DFT results

tetragonal Mo3NbTa2 (I4/mmm, No. 139), -1.5% equibiaxial strain in (001)
functional: r²SCAN
density of electronic states g(E) within roughly 0.4 eV on either side of the Fermi level: 0.692 states/eV per atom
strain energy: 10.80 meV/atom
mean in-plane stress σ∥ (positive = tensile): -6.937 GPa

tetragonal Au4CrTa7 (I4mm, No. 107)
functional: LDA
density of electronic states g(E) within roughly 0.4 eV on either side of the Fermi level: 0.642 states/eV per atom

monoclinic AsCu3S4 (Pm, No. 6)
functional: PBEsol
density of electronic states g(E) within roughly 0.4 eV on either side of the Fermi level: 0.478 states/eV per atom
energy difference ΔE with respect to the Pmn21 ordered configuration: 73.24 meV/atom

orthorhombic Au2CaIn8Sr (Pmm2, No. 25)
functional: PBEsol
density of electronic states g(E) within roughly 0.4 eV on either side of the Fermi level: 0.426 states/eV per atom

rhombohedral Cd4La3Pd8Y (R-3m, No. 166)
functional: MS-B86bl
density of electronic states g(E) within roughly 0.4 eV on either side of the Fermi level: 0.470 states/eV per atom

Ag4Cu2Sn2SOTe6 (Cm)
functional: PBEsol
density of electronic states g(E) within roughly 0.4 eV on either side of the Fermi level: 0.394 states/eV per atom

orthorhombic Ag2AsBiSe4 (Imma, No. 74), at 3 GPa
functional: r²SCAN
density of electronic states g(E) within roughly 0.4 eV on either side of the Fermi level: 0.117 states/eV per atom

V2Pt3S4Se6 (P3m1), -1.5% biaxial strain in the (0001) plane
functional: rev-vdW-DF2
density of electronic states g(E) within roughly 0.4 eV on either side of the Fermi level: 0.478 states/eV per atom
spin polarization near the Fermi level: 60.18 %
maximum spin magnetic moment on a single atom: 1.267 Bohr magnetons
strain energy: 3.275 meV/atom
mean in-plane stress σ∥ (positive = tensile): -1.811 GPa

tetragonal In3Rh2Ru (I4/mmm, No. 139), ordering with I4/mmm symmetry, 56% of pairs unlike
functional: r²SCAN
remark: doubtful: the average over energy may be far from the value at the Fermi level itself, and can even change the other way
density of electronic states g(E) within roughly 0.4 eV on either side of the Fermi level: 0.305 states/eV per atom

KUCuS3 (Cmcm), +1.5% uniaxial strain along [001]
functional: BEEF-vdW
density of electronic states g(E) within roughly 0.4 eV on either side of the Fermi level: 0.639 states/eV per atom
spin polarization near the Fermi level: 99.68 %
maximum spin magnetic moment on a single atom: 2.065 Bohr magnetons

NaPb3Ta2O9 (P-3m1)
functional: LDA
density of electronic states g(E) within roughly 0.4 eV on either side of the Fermi level: 0.626 states/eV per atom

monoclinic Co4PdPt (Cm, No. 8), spin-unpolarized
functional: HSE06
density of electronic states g(E) within roughly 0.4 eV on either side of the Fermi level: 0.551 states/eV per atom